Calculated properties

Rh₂Ti in Cmmm, +1% (001) biaxial strain | DFT-r2SCAN | lowest q = 0 optical phonon frequency ν_opt (minus sign if imaginary): 99.83 cm-1
trigonal Ge₂Bi₂Te₅ | rVV10 | lowest q = 0 optical phonon frequency ν_opt (minus sign if imaginary): -54.62 cm-1
GaAlIn₂S₄ in P1, constrained to the In₂AlGaSe₄ lattice | DFT-r2SCAN | lowest q = 0 optical phonon frequency ν_opt (minus sign if imaginary): 10.31 cm-1 | zero-frequency electronic refractive index (directional average): 2.532
scheelite-type yttrium orthovanadate | SG4 | lowest q = 0 optical phonon frequency ν_opt (minus sign if imaginary): 147.5 cm-1
PdRb₂F₅ in P4/mmm, under an applied pressure of 5 GPa | HSE12s | lowest q = 0 optical phonon frequency ν_opt (minus sign if imaginary): 70.11 cm-1
SnCu₂MgSSe₃ in Cm | DFT-r2SCAN | lowest q = 0 optical phonon frequency ν_opt (minus sign if imaginary): 60.43 cm-1
Cd₂Ge₂AsP₂Sb in C2, constrained to the Cd₂Sn₂AsP₂Sb lattice | DFT-r2SCAN | lowest q = 0 optical phonon frequency ν_opt (minus sign if imaginary): 54.13 cm-1
SrCdCu2As2 in P-3m1 | DFT-PBEsol | lowest q = 0 optical phonon frequency ν_opt (minus sign if imaginary): 71.48 cm-1
CoYP₂ in I4̄m2 | DFT-PBEsol | lowest q = 0 optical phonon frequency ν_opt (minus sign if imaginary): 169.1 cm-1
In2Al in C2/m, on the lattice of In2Sn | DFT-PBEsol | lowest q = 0 optical phonon frequency ν_opt (minus sign if imaginary): 30.96 cm-1
CuInSe₂ in R3̄m, constrained to the YCuSe₂ lattice | rev-vdW-DF2 (remark: doubtful: the pseudopotential, basis or grid may have caused an error) | lowest q = 0 optical phonon frequency ν_opt (minus sign if imaginary): 87.83 cm-1
LiRbS in P4/nmm | DFT-PBEsol | lowest q = 0 optical phonon frequency ν_opt (minus sign if imaginary): 74.92 cm-1 | directionally averaged lattice thermal conductivity κL at 300 K: 2.442 W/mK | lattice thermal conductivity perpendicular to the c axis at 300 K: 2.876 W/mK | c-axis lattice thermal conductivity at 300 K: 1.574 W/mK | average lattice thermal conductivity of the isotopically pure crystal at 300 K: 2.466 W/mK